crystal	symmetry	functional	computed band-gap energy [eV]
ORb2S2Zn2	C2/m	DFT-HSE06	3.50
Mg4CdSe5 (magnesium cadmium selenide)	R3m	DFT (LDA)	1.48
Au-In-Sn compound Au2In3Sn	R3m	HISS	0.00
BGa2InP4	Cm	DFT-HSE06	1.39